Computed values

CSY2(11-2) surface (C2/m, no. 12) by DFT (r2SCAN) → work function 2.68 eV
Cl2H8N4Zn (C2/m, no. 12) by hybrid DFT (HSE06) → calculated least direct gap 6.57 eV
Ag2GeO3 (silver metagermanate) (P42/n, no. 86) by r2SCAN+rVV10 → density 6.53 g/cm³, energy above competing phases 81 meV/atom, cohesive energy 4.11 eV/atom
PbSe3 (P21/m, no. 11) by AMSET (on HSE06's bands) → mobility of electrons in the photodiode 152.4 cm²/(V s), mobility of holes in the photodiode 206.6 cm²/(V s)